Calculated properties

compound, space group, system, method, remark, result
HfAgGe2, P4/nmm, "Si substituting for Ge (next to 4 Ge and 4 Hf), 1 in 16", DFT (PBEsol), -, ΔE_sub 0.0 eV
NaAlPb₂O₆, R3, "neutral V(Pb) center (site 1 of 2), 40-atom cell, μ_i = μ_i(pure element)", DFT-LDA, doubtful: it includes the strain energy of another functional's geometry, formation enthalpy 8.7 eV
TiBi, P4/nmm, "sheet, 1 layer", rev-vdW-DF2, -, density of states N(E) averaged over approximately E_F ± 0.2 eV 0.814 states/eV per atom
Nb2IrS6, C2/m, "sheet, 2 layers", rev-vdW-DF2, doubtful, electron work function 5.1 eV
Ta5Pt3, Cmmm, -, MACE-MPA-0 (machine-learned potential), -, atomic volume 17 Å3/atom
CaNiGa₂, Cmcm, "(001) surface plane, 6.9 Å thin film", DFT (PBEsol), -, surface energy 1.3 J/m^2
stannite Cu₂CdSnTe₄, -, "P(Cd) center, 1 of 4 replaced", DFT (PBEsol), -, ΔE_sub 2.2 eV
TaNb₁₂Sb₃, Pmmm, -, TM, -, density of states N(E) averaged over approximately E_F ± 0.4 eV 0.766 states/eV per atom